Calculated properties

DFT (r2SCAN) predicts that Ba2SnPbO6 (C2/m) (remark: doubtful: the cell and its end members may not have kept one structure) has an alloy formation enthalpy from the Imma parent compounds BaPbO3 and BaSnO3 of 7.901 meV per atom.